Computed values

HiPr-amd adsorbed on Co/Si-terminated CoSi2(110), HiPr-amd: N,N'-diisopropylacetamidine by optB88-vdW//rev-vdW-DF2 (remark: the same calculation in rev-vdW-DF2 missed its lab check on binding energies) => G_ads (harmonic), 10 Pa, 200 °C -0.23 eV, G_ads (harmonic), 10 Pa, 300 °C 0.10 eV, G_ads (harmonic), 10 Pa, 400 °C 0.43 eV